Computed values

According to r²SCAN ΔSCF on r²SCAN+rVV10 geometries, a C atom (bonded to 3 H and C) of intact adsorbed BuSH on O-precovered Ru(0001) (0.25 ML, hcp sites, 2×2) (θ = 0.99 nm⁻²) (remark: not checked against measurements) has a core-level C 1s binding-energy shift (relative to C bonded to 3 H and C in gaseous BuSH, after adding the adsorbate-free surface's work function) of -1.13 eV, an initial-state part of the C 1s shift (relative to C bonded to 3 H and C in gaseous BuSH, after adding the adsorbate-free surface's work function) of 1.01 eV and a final-state (screening) part of the C 1s shift (relative to C bonded to 3 H and C in gaseous BuSH, after adding the adsorbate-free surface's work function) of -2.14 eV.
According to r²SCAN ΔSCF on r²SCAN+rVV10 geometries, a C atom (in C3H10N, which has no bond to the surface; bonded to 3 H and C) of reacted HNEtMe (turned into C3H10N (with H from the slab, with no bond to the surface)) on OH-terminated α-cristobalite SiO₂(101) bearing 4.9 single Si–OH groups per square nanometer (θ = 0.61 nm⁻²) (remark: not checked against measurements; other products may be lower) has a core-level C 1s binding-energy shift (relative to C bonded to 3 H and C in gaseous HNEtMe) of 0.42 eV, an initial-state part of the C 1s shift (relative to C bonded to 3 H and C in gaseous HNEtMe) of 1.09 eV and a final-state (screening) part of the C 1s shift (relative to C bonded to 3 H and C in gaseous HNEtMe) of -0.67 eV.